crystal & symmetry & functional & shear modulus [GPa] & tensile modulus [GPa] \\
\hline
tetragonal O2 Sb1 Zr2 & I4/mmm, tetragonal & DFT (r2SCAN) & 75 & 195 \\